Computed values

- NbRuIrMo (space group Pmmm, no. 47): LDA ΔHf -0.24 eV/atom
- ordered W1.5Mo1.5Al (space group R32, no. 155): mBEEF ΔHf -0.18 eV/atom
- Cs2SnP2 (space group Ibam, no. 72): MS-PBEl ΔHf -0.42 eV/atom
- ScBiO3 (space group C2/m, no. 12): GGA-PBEsol ΔHf -2.41 eV/atom
- ordered Sc0.8In0.2N (space group Immm, no. 71): GGA-PBEsol ΔHf -1.62 eV/atom
- SrIrFeB2 (space group I-4m2, no. 119): AM05 (remark: doubtful: it includes the strain energy of another functional's geometry) ΔHf -0.34 eV/atom
- MoRh2Al (space group P4/mmm, no. 123): LDA ΔHf -0.64 eV/atom
- CuAuTe2 (space group P3m1, no. 156): optB88-vdW ΔHf 0.01 eV/atom
- LuScN2 (space group Cmmm, no. 65): GGA-PBEsol ΔHf -1.98 eV/atom
- SnCSi6 (space group Pmm2, no. 25): GGA-PBEsol ΔHf 0.24 eV/atom
- IrPdIn (space group C2/m, no. 12): HSE06 ΔHf -0.23 eV/atom
- MgLa2SiO6 (space group I4/m, no. 87): MACE-MPA-0 (machine-learned potential) ΔHf -3.30 eV/atom
- Cd5ZnSe4Te2 (space group P3m1, no. 156): PET-OMat-S (machine-learned potential) ΔHf -0.55 eV/atom
- VMo5Ge2 (space group P-4m2, no. 115): HSE06 ΔHf -0.26 eV/atom
- ordered Cd0.2Mg0.4Zn0.4S0.2Te0.8 (space group Cm, no. 8): SG4 ΔHf -0.56 eV/atom
- Sr2ZrPbO6 (space group P21/c): r²SCAN ΔHf -2.77 eV/atom
- MgZr2Ga (space group P4/mmm, no. 123): PET-MAD-S 1.6 (machine-learned potential) ΔHf -0.29 eV/atom
- LuGeBi (space group Cmcm): HSE06 ΔHf -0.51 eV/atom
- AgZn2AlSe3S (space group Cm): GGA-PBEsol ΔHf -0.65 eV/atom
- ordered Sr2Si0.5Ge0.5O4 (space group F222, no. 22): GGA-PBEsol ΔHf -2.82 eV/atom
- PbZn3TeSe2S (space group Pm, no. 6): BEEF-vdW ΔHf -0.56 eV/atom
- K2RbIrH6 (space group Fm-3m, no. 225): r2SCAN+D3(BJ)-ATM ΔHf -0.47 eV/atom
- LiRuF6 (space group P312, no. 149): BLYP (remark: doubtful: it includes the strain energy of another functional's geometry) ΔHf -2.20 eV/atom
- ordered Si0.5Ge0.5N (space group Pmn21, no. 31): r2SCAN+D3(BJ) ΔHf -0.56 eV/atom
- ScCuZn2 (space group Fm-3m, no. 225): r2SCAN+SOC ΔHf -0.28 eV/atom
- NaInSTe (space group Cc): GGA-PBEsol ΔHf -0.70 eV/atom
- Cu3AsS2Se2 (space group C2, no. 5): MS1 ΔHf -0.13 eV/atom
- NbCu2 (space group I4/mmm, no. 139): LDA+SOC (remark: doubtful: it includes the strain energy of another functional's geometry) ΔHf 0.08 eV/atom
- wurtzite-derived Mg2SbN3 (space group Cmc21): rev-vdW-DF2 ΔHf -0.40 eV/atom
- ordered Hg0.25Zn0.75Se (space group P-43m, no. 215): optB86b-vdW ΔHf -0.52 eV/atom
- α-As2Te3: HSE06+D3(BJ) ΔHf -0.01 eV/atom; vs experiment: formation enthalpy -9 kcal/mol (298 K)
- Ti3RhAl3Sn2 (space group P-62m, no. 189): LDA ΔHf -0.41 eV/atom